Simulation summary

When HfTaNbC3 in #99 is calculated with r²SCAN, the density of states within about 0.4 eV of the Fermi energy is 0.286 states/eV per atom. We ran r2SCAN+D3(BJ)-ATM on Ga2AlNAs2 in #8 and found that its density of states within about 0.4 eV of the Fermi energy is 0.075 states/eV per atom. When L12 SnPt3 in Pm-3m is calculated with TM, the density of states within about 0.4 eV of the Fermi energy is 0.338 states/eV per atom. When Li3MgZn6Al2 in #160 is calculated with r²SCAN, the density of states within about 0.4 eV of the Fermi energy is 0.224 states/eV per atom and the ω_max(Γ) of the simulation cell is 382.2 1/cm. When HfPd2 in Fmmm is calculated with r²SCAN, the density of states within about 0.4 eV of the Fermi energy is 0.511 states/eV per atom. When MgTiRuIr in #44 is calculated with HSE, the density of states within about 0.4 eV of the Fermi energy is 0.470 states/eV per atom. When Ca4SnP in #123 is calculated with r²SCAN, the density of states within about 0.4 eV of the Fermi energy is 0.358 states/eV per atom and the ω_max(Γ) of the simulation cell is 219.6 1/cm. When TiAg in P-3m1 (2 + 2 superlattice) is calculated with r²SCAN, the density of states within about 0.4 eV of the Fermi energy is 0.822 states/eV per atom, the direction-averaged Drude plasma frequency is 2.524 eV, the in-plane Drude plasma frequency is 2.452 eV, the c-axis Drude plasma frequency is 2.663 eV, the direction-averaged ρλ is 18.86 10⁻¹⁶ Ω m² and the in-plane ρλ product is 20.34 10⁻¹⁶ Ω m².